Computed values

crystal	symmetry	theory	bulk modulus [GPa]
Co3Fe3Ni	I4mm, no. 107	GGA-PBEsol	216